DFT results

At the r2SCAN meta-GGA level, YAg2Al (space group No. 225) shows a lattice constant a of 6.800 Å, a density of 7.005 g/cm³, a mean distance to the nearest neighbour of 2.945 Å and a shortest distance between two atoms of 2.945 Å.

At the r2SCAN meta-GGA level, CaYAu2Ga4 (space group No. 38) shows a lattice constant a of 6.637 Å, a lattice constant b of 4.497 Å and a lattice constant c of 10.29 Å.

At the HSE06 hybrid DFT level, a tin-for-titanium substitution (SnTi) in LiNbO3-type magnesium titanate (space group No. 161) (1 in every 8 substituted) shows a lattice constant a of 5.082 Å, a lattice constant c of 13.75 Å, a mean distance from the doped site to its 3 nearest neighbours of 2.002 Å and a change in volume per atom of 1.238 %.

At the r2SCAN+rVV10 level, a cobalt-for-titanium substitution (CoTi) in titanium trisulfide (TiS3) (space group No. 11) (1 in every 8 substituted) shows a lattice constant a of 4.949 Å, a lattice constant b of 3.430 Å, a lattice constant c of 8.889 Å, a mean distance from the doped site to its 8 nearest neighbours of 2.593 Å and a change in volume per atom of 0.715 %.

At the GGA-PBEsol level, a cobalt-for-bismuth substitution (CoBi) in bismuth oxytelluride (Bi2O2Te) (space group No. 139) (1 in every 10 substituted) shows a lattice constant a of 3.917 Å, a lattice constant c of 12.80 Å, a mean distance from the doped site to its 4 nearest neighbours of 1.996 Å and a change in volume per atom of -1.142 %.

At the r2SCAN meta-GGA level, a copper-for-cobalt substitution (CuCo) in melilite-type Ba2CoSi2O7 (1 in every 4 substituted) shows a lattice constant a of 8.253 Å, a lattice constant c of 5.379 Å, a mean distance from the doped site to its 4 nearest neighbours of 1.952 Å and a change in volume per atom of -0.015 %.

According to r2SCAN meta-GGA, ordered HfAs0.5P0.5 (space group No. 194) has a lattice constant a of 3.716 Å and a lattice constant c of 12.52 Å.

At the r2SCAN meta-GGA level, a bismuth-for-scandium substitution (BiSc) in scandium monotelluride (ScTe) (space group No. 194) (1 in every 16 substituted) shows a lattice constant a of 4.168 Å, a lattice constant c of 13.90 Å, a mean distance from the doped site to its 6 nearest neighbours of 3.119 Å and a change in volume per atom of 2.941 %.